Computed values

The reaction O-[C3H9Si]* + MoO2Br2 → O-MoOBr2(O[C3H9Si])* at a full inhibitor layer of (dimethylamino)trimethylsilane (bound by SiMe3(NMe2) + H* → SiC3H9* + C2H7N; 2.8 per nm²) on amorphous SiO₂ with 4.1×10¹⁴ OH/cm² (1.45 nm² surface unit cell) was studied in optB88-vdW//r2SCAN+rVV10 (remark: not checked against measurements; one patch of a glass that a learned potential made; the slab has a lower form), where its ΔE‡ relative to the separated reactants equals 1.09 eV, its activation barrier from the adsorbed state equals 1.68 eV and its E(adsorbed products) − E(separated reactants) equals -0.29 eV.
The reaction RuO4 → RuO3* + O* at a full inhibitor layer of isopropanol (bound by iPrOH → C3H7O* + ½ H2; 3.8 per nm²), less one molecule per cell, on bare Ru(0001) (1.57 nm² cell) was studied in optB88-vdW//r2SCAN+rVV10 (remark: not checked against measurements; an unconfirmed saddle), where its ΔE‡ relative to the separated reactants equals -4.86 eV and its TS energy on the inhibited surface relative to that on the uninhibited surface, each at its best site equals -0.30 eV.